First-principles data

| Formula | Space group | System | Functional | Remark | net spin within the atom's Voronoi cell [electrons] | s-projected spin magnetization within the atom's PAW sphere [electrons] | Local p-channel spin population (PAW-sphere projection) [electrons] | Integrated d spin density inside the atomic PAW sphere [electrons] |
|---|---|---|---|---|---|---|---|---|
| monoclinic HfO2 | P21/c | In on Hf's site next to interstitial Cu, charge -1, spin 1/2, about C1 symmetry, nucleus: Hf with 7 O at 2.04 to 2.28 Å, 4.36 Å from the atom with the most spin | HSE | this charge is never the stable one | 0.017 | 0.001 | 0.001 | 0.017 |